Simulation summary

We ran rev-vdW-DF2 on the reaction Ru(cymene)(tmm)* → Ru(cyclo[C(C(CH3)2)CHCHC(CH3)CHCH])(tmm)* + H* on Ru(0001) precovered with 10.1 H per nm² (1.59 nm² cell, cymene: p-cymene, tmm: trimethylenemethane) (remark: this method missed its lab check on clean surfaces' barriers; the search may have missed a lower arrangement of the layer; any barrier to entering the layer is left out) and found that its energy of the transition state relative to the gas-phase reactant is -1.16 eV.
We ran optB88-vdW//rev-vdW-DF2 on the dissociation of adsorbed CH3CH(CH3)OH into adsorbed CH3C(CH3)OH and H on Mo(110) with 2.3 preadsorbed Cp ligands per nm² (periodic surface cell of 1.75 square nanometres) (remark: the same calculation in rev-vdW-DF2 missed its lab check on clean surfaces' barriers; any barrier to entering the layer is left out) and found that its energy of the transition state relative to the gas-phase reactant is 0.10 eV.
When CH3OH(ads) → CH2OH(ads) + H(ads) on Ir(111) at a CO precoverage of 3.9 nm⁻² (periodic surface cell of 1.03 square nanometres) is calculated with r²SCAN+rVV10//rev-vdW-DF2 (remark: the same calculation in rev-vdW-DF2 missed its lab check on clean surfaces' barriers; any barrier to entering the layer is left out), the energy of the transition state relative to the gas-phase reactant is 0.03 eV.